First-principles data

Formula & Symmetry & System & Method & Remark & Net spin on the atom (in its Voronoi cell) [electrons] \\
\hline
HfO2 & Pca21 & F on O's site next to Sc on Hf's site, charge +1, spin 1/2, on the O site with 3 Hf at a mean 2.10 Å, about C1 symmetry, nucleus: Sc with 6 O at 2.08 to 2.27 Å and 1 F at 2.15 Å, part of the defect, 2.27 Å from the atom with the most spin & DD-PBE0 on HSE06 geometries & a lower, rearranged state exists; the electron may be partly the host's own & -0.007 \\